First-principles data

At the PBEsol+DMFT level, a neutral interstitial fluorine atom in chromium manganese sulfide CrMn<sub>3</sub>S<sub>6</sub> (R-3, no. 148) (30-site supercell) shows a long-time d-shell moment in the paramagnet (maximum over sites) of 3.247 μ_B and a largest unscreened (instantaneous) d-shell local moment of 3.486 μ_B. According to PET-OMat-S (machine-learned potential), the Ta-Os-Ru compound Ta<sub>12</sub>Os<sub>3</sub>Ru (I4/mmm, no. 139) has a G<sub>H</sub> of 93.13 GPa, a Young's modulus (Voigt–Reuss–Hill average) of 246.1 GPa, a highest Γ-point phonon frequency of the simulation cell of 192.6 cm-1, an alloy formation enthalpy from the P4/mmm parent compounds Ta<sub>3</sub>Ru and Ta<sub>3</sub>Os of -0.785 meV/atom, a ν (Hill average) of 0.321 and a polycrystalline longitudinal sound velocity of 4.537 km s⁻¹. According to r²SCAN, a neutral interstitial oxygen atom in manganese iron germanide MnFe<sub>6</sub>Ge (P-6m2, no. 187) (24-site supercell) has a maximum displacement of a host atom from its unrelaxed position of 0.392 Å. According to rVV10, Ag substituting for Hg in HgO (C2/c) (1 in 18) (remark: doubtful: it relaxed to a cell whose proportions differ from the given one's by over 8%) has a total spin magnetic moment of the cell of 1 μ_B and a largest on-site spin moment of 0.347 μ_B.